Calculated properties

crystal  space group  case  functional  remark  solution energy of Bi relative to bulk Bi and bulk Ti [eV]
titanium(III) nitride  Fm-3m, no. 225  Bi_Ti defect  RPBE on r2SCAN geometries  not checked against measurements  9.08